Computed values

r2SCAN+rVV10+SOC predicts that freestanding 2H-WSe2 (monolayer, 4% biaxial tensile strain) with one adsorbed F atom (remark: such values missed their lab check) has a (-1/0) CTL above the VBM of 0.46 eV, a (-1/0) CTL below the CBM of 0.50 eV and an ε(0/-1) − E_vac of -4.80 eV.

hybrid DFT (HSE06) predicts that S_{C}–H_{i} in cubic diamond (C) (lowest-energy configuration for each charge state) has a (0/+1) CTL above the VBM of 4.05 eV, a dε(+1/0)/dP, referenced to the VBM of 3 meV/GPa and a rate of change with pressure of E_C − E_T for the (+1/0) level of 2 meV/GPa.

hybrid DFT (HSE06) gives As on Si's site next to Sb on Si's site in diamond cubic Si [Fd-3m] (net spin 1 μB at charge +1 and 0 μB at charge 0) (remark: it has rearranged away from the named sites; the pair isn't bound at some charges) a (0/+1) CTL above the VBM of 0.84 eV and a (0/+1) CTL below the CBM of 0.30 eV.

hybrid DFT (HSE06) gives F on As's site in Al4Sb3As [P-43m] (an ordered alloy) (remark: spin-orbit coupling matters here, and is left out) a (0/+2) CTL above the VBM of 0.47 eV and a (0/+2) CTL below the CBM of 0.96 eV.

HSEsol gives Be_{Si}–Ga_{Si} in 4H-SiC [P6_3mc, #186] (lowest-energy configuration for each charge state) (remark: the spin is unsure; not checked against measurements) a (-1/0) CTL above the VBM of 0.36 eV, a dε(0/-1)/dP, referenced to the VBM of 1 meV/GPa and a rate of change with pressure of E_C − E_T for the (0/-1) level of 1 meV/GPa.

DD-RSH-CAM predicts that Li on Zr's site in HfZrO4 [P-1] (an ordered alloy) has a (-3/-1) CTL above the VBM of 2.43 eV and a (-3/-1) CTL below the CBM of 4.10 eV.

DFT (r2SCAN) gives Ti_{Hf}–V_{O} in baddeleyite-type HfO2 (O site type: 3 × Hf at mean 2.08 Å, spin polarization 1 μB at q = +1 and 2 μB at q = 0) (remark: the spin is unsure; this method missed its lab check) a (0/+1) CTL above the VBM of 3.44 eV and a (0/+1) CTL below the CBM of 1.15 eV.

hybrid DFT (HSE06) gives Ni on Y's site in rhombohedral YOF [R-3m] (remark: less sure for a partly filled d or f shell; the carriers may be the host's own; a charge may not be stable; the host's gap may be too narrow; this method missed its lab check) a (+2/+3) CTL above the VBM of 0.47 eV, a (+2/+3) CTL below the CBM of 6.17 eV, a (0/+2) CTL above the VBM of 1.08 eV and a (0/+2) CTL below the CBM of 5.56 eV.

rev-vdW-DF2 predicts that indium adatom on a single layer of GaSe in vacuum, with no substrate (remark: a carrier spreads over the cell; such values missed their lab check) has a (0/+1) CTL above the VBM of 1.51 eV, a (0/+1) CTL below the CBM of 0.35 eV, an ε(+1/0) − E_vac of -4.51 eV, a (-1/0) CTL above the VBM of 2.03 eV, a (-1/0) CTL below the CBM of -0.17 eV and an ε(0/-1) − E_vac of -3.98 eV.

DD-r2SCAN gives the point defect Rh_{Ge} in argutite (GeO2) (lowest-energy configuration for each charge state) (remark: not checked against measurements) a (0/+1) CTL above the VBM of 1.14 eV, a dε(+1/0)/dP, referenced to the VBM of 0 meV/GPa and a rate of change with pressure of E_C − E_T for the (+1/0) level of 52 meV/GPa.

rev-vdW-DF2 gives intralayer Re interstitial in free-standing monolayer 2H-MoS2 (remark: the same atoms are lower as another defect; such values missed their lab check) a (0/+1) CTL above the VBM of 0.69 eV, a (0/+1) CTL below the CBM of 1.04 eV, an ε(+1/0) − E_vac of -5.47 eV, a (-1/0) CTL above the VBM of 1.74 eV, a (-1/0) CTL below the CBM of -0.02 eV and an ε(0/-1) − E_vac of -4.42 eV.

hybrid DFT (HSE06) gives the point defect Co_{i} in Si2CN4 [Aea2, #41] (remark: a lower state may be missing; less sure for a partly filled d or f shell; the host's gap may be too narrow; this method missed its lab check) a (-2/-1) CTL above the VBM of 4.39 eV and a (-2/-1) CTL below the CBM of 1.39 eV.

hybrid DFT (HSE06) gives the point defect La_{Nb} in B-Nb2O5 (remark: less sure for a partly filled d or f shell; the host's gap is unsure) a (-2/0) CTL above the VBM of 1.70 eV and a (-2/0) CTL below the CBM of 2.38 eV.

DFT (r2SCAN) predicts that the point defect Sb_{N} in w-AlN (total magnetic moment 0 μB for q = +6 and 1 μB for q = +5) (remark: one charge is never the lowest (negative U); an unsure charge correction; this method missed its lab check) has a (+5/+6) CTL above the VBM of 0.18 eV and a (+5/+6) CTL below the CBM of 4.72 eV.

DD-r2SCAN predicts that Mg_{Al}–V_{Al} in rhombohedral LaAlO3 [R-3c, #167] (lowest-energy configuration for each charge state) (remark: the pair may not be bound; not checked against measurements) has a (-4/-2) CTL above the VBM of 1.89 eV.

r2SCAN+rVV10 with HSE06 band edges predicts that the point defect Pt_{i} in CdI2-type HfS2 (remark: a lower state may be missing; not converged with the cell's size; spin-orbit coupling matters here, and is left out; less sure for a partly filled d or f shell) has a (+2/+3) CTL above the VBM of 0.56 eV and a (+2/+3) CTL below the CBM of 1.30 eV.